Simulation summary

Cs2NaAlAs2 (space group Ibam) / r2SCAN+rVV10 / abs(C$_{Q}$) for Na: 3.12 MHz / highest NQR transition frequency for Na: 1.63 MHz / electric field gradient V$_{zz}$ at Al: 0.113 ×10²¹ V/m² / EFG asymmetry (Al): 0.10 / abs(C$_{Q}$) for Al: 0.400 MHz / highest NQR transition frequency for Al: 0.120 MHz
SnGaPt$_{4}$Sc$_{2}$ (space group #38) / r2SCAN / lightness in the CIE L*a*b* color space: 75 / CIE 1976 a* coordinate: 3 / b* value: 4 / chroma C*: 5
Ca$_{2}$Na$_{3}$TeO$_{6}$ (space group #12) / HSE06 / maximum absolute site-projected moment within Te spheres: 0.13 μB / maximum absolute site-projected moment within O spheres: 0.12 μB
SnCu$_{6}$Si (space group #25) / r2SCAN / average Bader volume per Cu atom: 11.9 Å^3 / average Bader volume per Sn atom: 17.4 Å^3 / average Bader volume per Si atom: 14.2 Å^3
PaRb$_{2}$I$_{5}$Cl (space group #107) / r2SCAN+rVV10 shifted to the HSE06 gap / refractive index extrapolated to infinite wavelength: 1.83 / optical dielectric constant: 3.34 / index of refraction at 589 nm: 1.87 / long-wavelength Δn: 0.022 / optical birefringence at 589 nm: 0.024 / constringence: 29
Y3Mg3CuAgAl (space group P-6) / r2SCAN / Y 4d PDOS at E$_{F}$ (states/eV/Y atom): 1.32 / Cu 3d PDOS at E$_{F}$ (states/eV/Cu atom): 0.070 / Ag 4d PDOS at E$_{F}$ (states/eV/Ag atom): 0.049 / Al 3p PDOS at E$_{F}$ (states/eV/Al atom): 0.57
K₃AsBr₆ (space group P2₁/c) / r2SCAN+rVV10 / centroid of the occupied Br 4p PDOS (E$_{VBM}$ = 0): -1.29 eV
AlAg$_{2}$La$_{6}$ (space group #71) / r2SCAN / ΔH$_{f}$: -0.18 eV per atom